* Nb2Cr3Si in R-3m: r2SCAN E_f -0.22 eV/atom
* La2Ge2Bi in P4/mbm, no. 127: r2SCAN+rVV10 ⟨ε_2^inter⟩ (800–2500 nm) 35
* EuCu4As2 (europium copper arsenide) in R-3m, no. 166: r2SCAN CIE 1976 lightness 73, a* -1, b* (CIELAB color) 3, CIELAB chroma C* 3
* Ni2PdGe2 (nickel palladium germanide) in Pm, no. 6: r2SCAN imaginary part of the interband dielectric function at 3 eV 12, imaginary part of the interband dielectric function at 5 eV 10